First-principles data

lithium rhenium oxide Li$_{2}$ReO$_{4}$ (Cmce) / r2SCAN meta-GGA / magnetic moment 0.00 μB/atom
Sc-Zr-Fe compound ScZr$_{2}$Fe (Cmcm) / DFT-LDA / magnetic moment 0.00 μB/atom
potassium (K) (Im$\bar{3}$m) / r2SCAN+rVV10 / magnetic moment 0.00 μB/atom
Cs-Rb-Li-Sn compound Cs$_{2}$RbLiSn$_{4}$ (Cmcm) / r2SCAN meta-GGA / magnetic moment 0.00 μB/atom